Si2GeO6 (#5), +1.5% axial strain in the [100] direction by PBE -> electron effective mass 0.54 m_e
ZnGeO2 (#36), with the lattice vectors of SnGeO2 by PBE -> electron effective mass 0.74 m_e
InGa3Se3S (P3m1), +1% uniaxial strain along [0001] by PBE+D3(BJ) -> electron effective mass 0.12 m_e
CuBiTeCl2 (#63) by r2SCAN+D3(BJ) -> electron effective mass 0.38 m_e
Sn3V2O8, 2D slab, strained +1.2% along both in-plane axes by PBEsol -> electron effective mass 1.23 m_e
Li5PS4Cl2 (#38), +0.75% axial strain in the [010] direction by LDA -> electron effective mass 1.18 m_e
LiLu4ScS8 (#216) by optB88-vdW -> electron effective mass 0.58 m_e
ordered Ba0.5Sr0.5Hf0.5Zr0.5O3 (#10) by r²SCAN -> electron effective mass 0.54 m_e